{"compound": "Lu2Sc2O6H2Se", "space_group": "R3m", "method": "vdW-DF-cx", "formation energy [eV/atom]": -2.82}
{"compound": "IrCuO2", "space_group": "P63/mmc", "method": "r2SCAN+U", "average volume per atom [Å³ per atom]": 12.3}
{"compound": "Ni9Pa2P", "space_group": "Immm", "method": "DFT-r2SCAN", "formation energy [eV/atom]": -0.50}
{"compound": "IrRuSb2Te2", "space_group": "P21/c", "method": "DFT-r2SCAN", "G [GPa]": 79, "elastic modulus [GPa]": 193}
{"compound": "Ba8Ga3", "space_group": "C2/m", "system": "(201) surface", "method": "r2SCAN+rVV10", "E_vac − EF [eV]": 2.25}
{"compound": "Hf7Mg4N12", "space_group": "C2", "system": "ion: Cu, by: interstitial, directions: 1", "method": "HSE06 (on a learned potential's structures, which DFT didn't relax again where its forces were small, with any size correction from that potential's own relaxations, and in HSE06's lattice)", "Em (Cu_i, lowest-barrier path, HSE06) [eV]": 6.77}
{"compound": "Tc2Mo4K3Sb3Se3", "space_group": "Amm2", "method": "r2SCAN+rVV10", "formation energy [eV/atom]": -0.50}
{"compound": "MgCa3Te4", "space_group": "I4/mmm", "method": "r2SCAN+rVV10", "K0 [GPa]": 43}